Calculated properties

BaGd2Se3 (P-3m1, No. 164), keeping the BaLa2Se3 lattice
functional: r²SCAN
C13: 26.29 GPa
C33: 68.54 GPa
C44: 33.59 GPa
highest spin moment of any atom: 7.059 μB
VRH Poisson's ratio: 0.232
longitudinal acoustic velocity (polycrystalline average): 3.399 km s⁻¹

MoMnGaC (P-3m1, No. 164)
functional: GGA-PBEsol
C13: 164.4 GPa
C33: 316.1 GPa
C44: 123.2 GPa
highest spin moment of any atom: 2.010 μB
VRH Poisson's ratio: 0.274
longitudinal acoustic velocity (polycrystalline average): 6.322 km s⁻¹

MgNi2Al (P4/mmm, No. 123)
functional: r²SCAN
C13: 111.6 GPa
C33: 135.6 GPa
C44: 103.0 GPa
VRH Poisson's ratio: 0.304
longitudinal acoustic velocity (polycrystalline average): 6.006 km s⁻¹
v_t (polycrystal): 3.186 km s⁻¹

Au3NbS3Se (R3m, No. 160), keeping the Ag3NbS3Se lattice
functional: GGA-PBEsol
C13: 23.32 GPa
C33: 53.28 GPa
C44: 25.11 GPa
VRH Poisson's ratio: 0.250
longitudinal acoustic velocity (polycrystalline average): 3.023 km s⁻¹
v_t (polycrystal): 1.745 km s⁻¹

ZnY2GeN4 (I-42m, No. 121)
functional: LDA
C13: 120.6 GPa
C33: 165.2 GPa
C44: 21.54 GPa
VRH Poisson's ratio: 0.405
longitudinal acoustic velocity (polycrystalline average): 5.649 km s⁻¹
v_t (polycrystal): 2.257 km s⁻¹

LaFe2Pb (P6_3/mmc, No. 194)
functional: LDA
C13: 44.04 GPa
C33: 97.49 GPa
C44: 30.87 GPa
highest spin moment of any atom: 1.701 μB
atomic orbital magnetic moment (most magnetic element): 0.069 μB
VRH Poisson's ratio: 0.361

OsPt4Ni3 (I4/mmm, No. 139)
functional: r²SCAN
C13: 203.3 GPa
C33: 349.4 GPa
C44: 96.96 GPa
highest spin moment of any atom: 0.943 μB
VRH Poisson's ratio: 0.341
longitudinal acoustic velocity (polycrystalline average): 4.575 km s⁻¹

FePdP (P4/nmm, No. 129)
functional: rVV10
C13: 145.5 GPa
C33: 278.3 GPa
C44: 27.00 GPa
highest spin moment of any atom: 0.134 μB
VRH Poisson's ratio: 0.370
longitudinal acoustic velocity (polycrystalline average): 5.205 km s⁻¹

GdCoGe3 (I4mm, No. 107)
functional: r²SCAN
C13: 67.61 GPa
C33: 185.3 GPa
C44: 49.29 GPa
highest spin moment of any atom: 7.074 μB
VRH Poisson's ratio: 0.280
longitudinal acoustic velocity (polycrystalline average): 4.708 km s⁻¹

Li2ThAs2 (P-3m1)
functional: GGA-PBEsol
C13: 32.37 GPa
C33: 89.96 GPa
C44: 31.46 GPa
VRH Poisson's ratio: 0.235
longitudinal acoustic velocity (polycrystalline average): 4.128 km s⁻¹
v_t (polycrystal): 2.429 km s⁻¹

Al5PAs2Sb2 (I-4m2, No. 119)
functional: r²SCAN
C13: 50.35 GPa
C33: 105.2 GPa
C44: 50.92 GPa
VRH Poisson's ratio: 0.256
hardness (Vickers, empirical estimate): 6.080 GPa
longitudinal acoustic velocity (polycrystalline average): 5.730 km s⁻¹

Rb2K2HgP2 (R-3m, No. 166)
functional: BEEF-vdW
C13: 6.16 GPa
C33: 37.30 GPa
C44: 5.67 GPa
VRH Poisson's ratio: 0.279
longitudinal acoustic velocity (polycrystalline average): 2.865 km s⁻¹
v_t (polycrystal): 1.585 km s⁻¹

GaBN2 (P-4m2, No. 115)
functional: r²SCAN
C13: 176.7 GPa
C33: 525.9 GPa
C44: 212.8 GPa
VRH Poisson's ratio: 0.222
hardness (Vickers, empirical estimate): 27.61 GPa
longitudinal acoustic velocity (polycrystalline average): 9.784 km s⁻¹

ZrTiCoSi2 (I-4m2)
functional: GGA-PBEsol
C13: 121.3 GPa
C33: 256.5 GPa
C44: 50.65 GPa
highest spin moment of any atom: 0.581 μB
VRH Poisson's ratio: 0.352
longitudinal acoustic velocity (polycrystalline average): 6.318 km s⁻¹

Ca3SeTe2 (P-3m1, No. 164)
functional: LDA
C13: 32.05 GPa
C33: 80.57 GPa
C44: 39.90 GPa
VRH Poisson's ratio: 0.229
longitudinal acoustic velocity (polycrystalline average): 4.513 km s⁻¹
v_t (polycrystal): 2.675 km s⁻¹

SrNiH6 (R-3m, No. 166)
functional: GGA-PBEsol
C13: 26.03 GPa
C33: 63.37 GPa
C44: 24.54 GPa
50th-percentile optical transition energy: 4.305 eV
VRH Poisson's ratio: 0.242
longitudinal acoustic velocity (polycrystalline average): 4.622 km s⁻¹